Formula, Case, Functional, Remark, Result
a regular Si-O bond near the interface of SiO2 on Si0.5Ge0.5(001) strained to Si, "0.6 Å into the Si0.5Ge0.5 from interface 1, total charge 0, reaction: Si-O + HF → Si-F + H-O", r²SCAN, one path at one site in one model; not checked against measurements, activation energy of the forward reaction 1.02 eV; reverse activation energy 0.42 eV; energy change of the reaction (products minus reactants) 0.60 eV
regular Ga-O bond near the interface of an amorphous SiO₂ film on β-Ga₂O₃(2̄01), "0.0 Å into the β-Ga2O3 from interface 1, total charge 0, reaction: Ga-O + HF → Ga-F + H-O", HISS, one path at one site in one model; a route with other bond changes is lower; may include a change elsewhere in the stack; not checked against measurements, activation energy of the forward reaction 1.40 eV; reverse activation energy 1.30 eV
Si dangling bond (three C back-bonds) near the nitrided SiO₂/4H-SiC(0001) and (000-1) interfaces, "0.7 Å into the 4H-SiC from interface 1, the Si face, (0001), of 4H-SiC against nitrided SiO2, total charge 0, reaction: Si-F + H2O → Si-OH + HF", r²SCAN, one path at one site in one model; an end point may not be fully relaxed; the path dips below its start; not checked against measurements, activation energy of the forward reaction 1.25 eV; energy change of the reaction (products minus reactants) -0.27 eV
"Ge dangling bond with mixed back-bonding (two Si, one Ge) near SiO₂-covered relaxed Si₀.₂₅Ge₀.₇₅(001)", "0.9 Å into the Si0.25Ge0.75 from interface 1, total charge 0, reaction: Ge-H + HF → Ge-F + H2", r2SCAN+rVV10, one path at one site in one model; an end point may not be fully relaxed; not checked against measurements, activation energy of the forward reaction 1.74 eV; reverse activation energy 0.91 eV; energy change of the reaction (products minus reactants) 0.83 eV
dangling bond on a Ge atom bound to three Si atoms in the vicinity of the unstrained Si₀.₇₅Ge₀.₂₅(001)–SiO₂ interface, "0.5 Å into the Si0.75Ge0.25 from interface 2, total charge 0, reaction: Ge• + HF → Ge-F + H", LC-ωPBE, one path at one site in one model; not checked against measurements, activation energy of the forward reaction 2.23 eV; reverse activation energy 0.77 eV; energy change of the reaction (products minus reactants) 1.46 eV
near-interface Si dangling bond with three N back-bonds at Si₃N₄ on both polar faces of Al₀.₂₅Ga₀.₇₅N, "1.0 Å into the amorphous Si3N4 from interface 2, the N face, (000-1), of Al0.25Ga0.75N against Si3N4, total charge 0, reaction: Si-H + H2O → Si-OH + H2", RPBE, one path at one site in one model; not checked against measurements, activation energy of the forward reaction 1.59 eV; reverse activation energy 1.32 eV; energy change of the reaction (products minus reactants) 0.27 eV
Al₂SiO₅/GaN(0001) interface with a nearby nitrogen vacancy, "4.1 Å into the GaN from interface 1, the Ga face, (0001), of GaN against Al2SiO5, total charge +2, reaction: H in the N vacancy → the vacancy + H on a nearby anion", HSE06, one path at one site in one model; not checked against measurements, activation energy of the forward reaction 2.25 eV; reverse activation energy 1.48 eV; energy change of the reaction (products minus reactants) 0.77 eV
Al₂O₃/GaN(0001) interface with a nearby oxygen vacancy, "1.1 Å into the amorphous Al2O3 from interface 2, the N face, (000-1), of GaN against Al2O3, total charge +2, reaction: among the atoms of H in the O vacancy + H on a nearby anion, a step that breaks N-H, Al-H, Al-O, Al-H and Al-O and forms N-Al, Al-H, Al-H and O-H", HSE06, one path at one site in one model; a more direct path may be much lower; not checked against measurements, activation energy of the forward reaction 1.27 eV; reverse activation energy 1.44 eV
a Si dangling bond (backed by two Si and one O) near the interface of HfSiO4 on Si(001), "0.6 Å into the Si from interface 2, the lower (001) face of Si against HfSiO4, total charge -1, reaction: Si-H + H in a bond of the channel → bare Si + H2", r²SCAN, one path at one site in one model; the bonds that change differ from those named; the same calculation in HSE06 missed its lab check, activation energy of the forward reaction 1.19 eV; reverse activation energy 0.41 eV; energy change of the reaction (products minus reactants) 0.78 eV
V_O near the SiO₂/Si(001) interface, "0.1 Å into the Si from interface 1, total charge 0, reaction: Si-Si + HCl → Si-Cl + H-Si", HISS, one path at one site in one model; not checked against measurements, activation energy of the forward reaction 1.32 eV; reverse activation energy 1.06 eV; energy change of the reaction (products minus reactants) 0.25 eV